[r2SCAN] Bi2ScNaSb2 (space group Amm2), substitutional Pb impurity at the Bi site (PbBi) (8-fold site), 10% Pb: DOS near EF (about ±0.4 eV) = 0.314 states/eV per atom
[LDA] ordered Sr1.5Ca1.5Hg2 (space group Amm2), substitutional Al impurity at the Hg site (AlHg) (site 3 of 3), 25% Al: DOS near EF (about ±0.4 eV) = 0.926 states/eV per atom
[PBEsol] Ag2Ba2CS (space group P-6m2), substitutional As impurity at the C site (AsC), 1 in 4 (remark: doubtful): DOS near EF (about ±0.4 eV) = 0.287 states/eV per atom
[SCAN] AgO (space group P4_2/mmc), substitutional N impurity at the O site (NO), 25% N: DOS near EF (about ±0.4 eV) = 0.398 states/eV per atom
[PBE] Ti2NCl (space group P-6m2), O substituting for N, 1 in 9: DOS near EF (about ±0.4 eV) = 0.589 states/eV per atom
[LAK] dhcp Al: DOS near EF (about ±0.4 eV) = 0.365 states/eV per atom
[PBE+D3(BJ)] MoW2NbS8 (space group P-6m2) (remark: doubtful): DOS near EF (about ±0.4 eV) = 0.187 states/eV per atom
[PBEsol] Ti3NbSi4 (space group Pmmm): DOS near EF (about ±0.4 eV) = 0.623 states/eV per atom
[AM05] Zn3Sc (space group P6_3/mmc), substitutional Hf impurity at the Sc site (HfSc), 25% Hf: DOS near EF (about ±0.4 eV) = 0.442 states/eV per atom
[PBEsol] NbZrO4 (space group P-4m2), substitutional P impurity at the O site (PO) (next to 2 Nb), 1 in 16: DOS near EF (about ±0.4 eV) = 0.284 states/eV per atom
[r2SCAN] Ag (space group Fm-3m), Au substituting for Ag, 1 in 27 (remark: doubtful: the k-mesh, or the interpolation on it, may be too coarse): DOS near EF (about ±0.4 eV) = 0.292 states/eV per atom
[revPBE] ordered Hf0.5Ti0.5Si0.5Ge0.5 (space group Pmmm): DOS near EF (about ±0.4 eV) = 0.596 states/eV per atom
[WC] BaSrNb2O6 (space group P4/mmm), neutral O vacancy (6-fold site), 30-atom cell: DOS near EF (about ±0.4 eV) = 0.293 states/eV per atom
[PBEsol] RuIr2NiAl4 (space group R-3m), Fe substituting for Al (next to 4 Ir, 1 Ni and 3 Ru), 3.57% Fe (remark: doubtful): DOS near EF (about ±0.4 eV) = 0.401 states/eV per atom, spin polarisation near the Fermi level = -6.07 %
[PBE] TiNbAl6 (space group C2/m), In substituting for Al (next to 8 Al, 1 Nb and 3 Ti), 1 in 18: DOS near EF (about ±0.4 eV) = 0.321 states/eV per atom
[PBE+SOC] NiAsSe (space group P2_13), substitutional Te impurity at the Se site (TeSe), 1 in 8: DOS near EF (about ±0.4 eV) = 0.502 states/eV per atom